Computed values

| Crystal | Symmetry | Functional | Result |
|---|---|---|---|
| Y4C2TeSe | P-6m2 | r²SCAN | enthalpy of formation -1.2 eV atom⁻¹ |
| barium selenite | Pnma | r²SCAN | B/G 1.88; compressional wave velocity 4.09 km/s; vt 2.28 km/s; average acoustic velocity 2.54 km/s; θD 291 K; lower limit of lattice thermal conductivity 0.71 W/m·K |
| Ag3K2FrP2 | R-3m | r2SCAN+rVV10 | electron effective mass for density of states calculations 0.28 m0; Nc at 300 K 3.6e+18 cm⁻³; energy offset of the second conduction band from the first 0.75 eV; hole effective mass 0.58 m0; hole density-of-states effective mass 1.1 m0; Nv at 300 K 3e+19 cm⁻³ |
| PtV6Si | Pm-3 | r²SCAN | V/N 13 Å^3/atom |